DFT results

According to r²SCAN+rVV10, polar orthorhombic (Pca21) HfO2 with Ce on 6.25% of the cation sites ((111) film at 0% biaxial strain, one quasi-random Hf30Ce2O64 cell, single domain, axis 1 the long one and 3 along the polarization as counted from fluorite) has an e33 (clamped-ion) of 0.63 C/m2, an e33, ionic part of -2.07 C/m2 and a clamped-ion elastic stiffness constant c33 of 444 GPa.